## WGeSi [Ibam], -1.2% uniaxial strain parallel to [010]
r2SCAN results
atomic volume: 14.1 A^3/atom

## AlGa3P4 [P-43m], (001) biaxial strain, ε_∥ = +2.4%, ε_⊥ = 0
r2SCAN results
theoretical min. direct gap: 1.883 eV

## LiF2, sheet, on the lattice of AgF2
PBE results
remark: doubtful
E_vac − E_F: 7.58 eV

## Ta2NbN3 [P-6], -2.25% biaxial strain in the (10-10) plane, other dimensions held
PBE results
remark: doubtful
near-Fermi-level density of states (DOS, window half-width ≈ 0.2 eV): 0.102 states/eV per atom

## CoPtPdNi [Cmmm]
PET-OMat-S (machine-learned potential) results
lowest optical phonon frequency at Γ (imaginary shown as negative): 69.14 cm⁻¹

## MoMnB2 [I4_1md]
LDA results
near-Fermi-level density of states (DOS, window half-width ≈ 0.2 eV): 0.526 states/eV per atom
spin polarization P close to the Fermi level: 12.38 %
maximum spin magnetic moment on a single atom: 1.634 Bohr magnetons

## CrSn2 [P6422]
PBE results
remark: not the ground state
ΔE_f: 0.37 eV/atom

## In4S5Se [C2]
PBE results
distance from selenium to the closest atom in its first coordination shell: 2.708 Å
d_max from Se to its first coordination shell: 2.797 Å